Simulation summary

| Crystal | Space group | Case | Functional | Remark | Result |
|---|---|---|---|---|---|
| Co2RhAg2Al5 | Amm2 | - | DFT (PBEsol) | doubtful: a reported test of magnetic order or of stability may not show what is said of it | mean atomic volume 14.0 Å³ per atom |
| monoclinic Ga3AlBAs5 | Cm, no. 8 | gallium-site iron (Fe_Ga) (site 2 of 3), 1/15 substitution | r2SCAN+rVV10 | - | total magnetic moment per cell 5 Bohr magnetons; maximum atom-resolved spin moment 3.547 Bohr magnetons |
| monoclinic Pd4AuAl | C2/m, no. 12 | - | r2SCAN-L | - | N(E) within ~0.4 eV of EF 0.536 states/eV per atom |
| PdNb2Se6 | C2/m | - | vdW-DF-cx | - | N(E) within ~0.4 eV of EF 0.238 states/eV per atom |
| InAl2AsSb2 | Imm2 | Ga substituting for Al, 1 in 18 | DFT (PBEsol) | - | calculated largest Eg near the Fermi energy 0.642 eV; calculated energy gap between occupied and unoccupied states 0.642 eV |
| Sn2TiO4 | P42/mbc | Si substituting for Ti, 1 in 4 | SevenNet-0 (machine-learned potential) | - | energy of substitution 1.86 eV |
| orthorhombic BaMgAuGa2 | Imm2, no. 44 | (010) facet, 11.4 Å thick layer | DFT (r2SCAN) | - | E_surf 0.84 J m-2 |
| rhombohedral In4Al2P3As3 | R3, no. 146 | - | DFT (r2SCAN) | - | a-axis lattice constant 7.143 Å; cell length c 20.44 Å |
| tetragonal ordered In0.2Al0.8P0.2Sb0.8 | I-4, no. 82 | antimony-site arsenic (As_Sb), 1/12 substitution | DD-RSH-CAM | - | calculated largest Eg near the Fermi energy 1.783 eV; calculated energy gap between occupied and unoccupied states 1.783 eV |
| cubic TiNb3Co8Al4 | Pm-3m, no. 221 | - | MACE-MPA-0 (machine-learned potential) | - | E_form -0.46 eV atom⁻¹ |
| orthorhombic Ca2CdAs2 | Cmc21, no. 36 | (010) facet, 16.2 Å thick layer | DFT (PBEsol) | - | VBM depth below vacuum 3.32 eV |
| InSbGeTe4 | - | 2D slab | DFT (r2SCAN) | - | a-axis lattice constant 4.266 Å; thickness between the outermost atoms 10.58 Å |
| tetragonal Ti4Pd5Zn | P4/mmm, no. 123 | palladium-site lithium (Li_Pd) (site 3 of 3), 1/20 substitution | DFT (PBEsol) | - | N(E) within ~0.4 eV of EF 0.976 states/eV per atom |
| rhombohedral TiTaCN | R3m, no. 160 | (11-20) facet, 9.2 Å thick layer | optB88-vdW | doubtful: it includes the strain energy of another functional's geometry | E_surf 3.23 J m-2 |
| rhombohedral RbBrF2 | R-3m, no. 166 | - | DFT (r2SCAN) | - | electron band mass 1.15 mₑ |
| In4Al2NP5 | Pm | Si substituting for P (site 4 of 5), 1 in 10 | DFT (r2SCAN) | - | a-axis lattice constant 6.845 Å; unit cell dimension b 3.952 Å; cell length c 9.838 Å; average of the 4 shortest interatomic distances from the doping site 2.511 Å; ΔV_atom/V_atom 0.576 % |
| tetragonal Zr5Fe4Rh | P4/mmm, no. 123 | (101) facet, 9.3 Å thick layer | DFT (r2SCAN) | - | N(E) within ~0.2 eV of EF 0.762 states/eV per atom; spin polarization near EF -14.50 %; maximum atom-resolved spin moment 2.621 Bohr magnetons |
| trigonal ScAu2Zn2Ga | P-3m1, no. 164 | (11-20) facet, 6.7 Å thick layer | DFT (PBEsol) | - | E_surf 1.12 J m-2 |
| orthorhombic TiCl2 (titanium dichloride) | Fmm2, no. 42 | 2D slab, 3L | DFT-LDA | - | VBM depth below vacuum 4.42 eV |
| magnesium aluminum oxide spinel | Fd-3m, no. 227 | - | hybrid DFT (HSE06) | - | calculated largest Eg near the Fermi energy 7.207 eV; calculated energy gap between occupied and unoccupied states 7.207 eV |
| tetragonal Ni4Al | I4/m, no. 87 | - | HISS | - | N(E) within ~0.2 eV of EF 0.449 states/eV per atom |
| MnNi3 | P63/mmc | (0001) surface, 4.0 Å film | r2SCAN+rVV10 | - | work function Φ 4.66 eV |
| SnSi3S6 | R3 | - | DFT-LDA | - | calculated bandgap 0.68 eV |
| orthorhombic ZrTe5 (zirconium pentatelluride) | Cmcm, no. 63 | tellurium-site phosphorus (P_Te) (next to 4 Te and 2 Zr), 1/30 substitution | HSE06+D3(BJ) | - | calculated energy gap between occupied and unoccupied states 0.000 eV |